Computed values

According to DFT-HSE06, Cs₂SrSn₂S₄ (cesium strontium tin sulfide) (C2/m, No. 12) has a lattice constant a of 18.18 Å, a lattice constant b of 4.158 Å, a lattice constant c of 8.816 Å, a density of 4.035 g/cm³, a mean distance to the nearest neighbour of 2.794 Å and a β of the conventional cell of 117.4 °.
At the DFT-r2SCAN level, the neutral V_Sc defect (next to 8 Au) in Sc₄PtAu₃ intermetallic (Pmmm, No. 47) (cell size N_atoms = 32) shows a mean outward shift of the defect site's first shell of neighbours of 0.355 Å and a largest shift of a host atom of 0.753 Å.
At the rev-vdW-DF2 level, BiSb₃Se₂Te₄ (Pm, No. 6) shows a volume of 31.4 Å³ per atom.
According to DFT-r2SCAN, the neutral Sn_Ge defect (next to 3 Si and 1 Sn) in Sn₂Si₄C₃Ge₃ (P1, No. 1) (cell size N_atoms = 24) has a density of states within about 0.4 eV of the Fermi level of 0.183 states/eV per atom.
At the DFT-PBEsol level, the Cd_Al defect in GaAl₂C (gallium aluminum carbide) (P6₃/mmc, No. 194) (1/36 substitution) shows a density of states within about 0.4 eV of the Fermi level of 0.275 states/eV per atom.
At the DFT-r2SCAN level, LaZnAl₂Si (lanthanum zinc aluminum silicide) (I4mm, No. 107) shows a lattice constant a of 4.256 Å and a lattice constant c of 10.71 Å.
According to DFT-r2SCAN, the neutral V_As defect (site 2 of 6) in In₄Al₃As₆Sb (Cm, No. 8) (42-atom supercell, elemental reference states) has a formation energy of 3.03 eV.
According to DFT-r2SCAN, the neutral Fe_Mo defect in CsFeMo₂O₈ (cesium iron molybdenum oxide) (P3̄, No. 147) (cell size N_atoms = 36) (remark: not the ground state; doubtful: the result may have an error that comes from the set-up or the analysis) has a mean outward shift of the defect site's first shell of neighbours of -0.175 Å and a largest shift of a host atom of 0.822 Å.
According to DFT-r2SCAN, the (010) surface of Rb3Li2I5 (Immm) (12.2 Å film) has a surface energy of 0.10 J/m².
At the DFT-PBEsol level, ZrNiCuSi₂ (zirconium nickel copper silicide) (I4̄m2, No. 119) shows a bulk modulus of 174 GPa.
According to HSE06+D3(BJ), Bi₄As₄Se₈TeS₃ (Pm, No. 6) has a calculated band gap of 0.60 eV.
According to DFT-HSE06, the neutral V_Rh defect (8-fold site) in Mg₄Rh₃Ni intermetallic (R3̄m, No. 166) (cell size N_atoms = 32) has a density of states within about 0.4 eV of the Fermi level of 0.355 states/eV per atom.
At the PET-OMat-S (machine-learned potential) level, Rb2MnCu2Te4 (C2/m) (remark: without LO-TO splitting) shows a highest zone-center phonon of 211 cm⁻¹.
According to r2SCAN+rVV10, the (100) surface plane of FeIr₂Rh intermetallic (I4/mmm, No. 139) (7.6 Å thin film) has a magnetic moment of 0.97 μB per atom.
At the DFT-HSE06 level, the (100) surface plane of Ca₂Ni intermetallic (Cmcm, No. 63) (8.3 Å thin film) shows a density of states within about 0.2 eV of the Fermi level of 0.606 states/eV per atom.
According to DFT-PBEsol, the neutral V_La defect (12-fold site) in La₂Ni₃Ga₂ intermetallic (P2₁/m, No. 11) (28-atom supercell, elemental reference states) has a formation energy of 2.95 eV.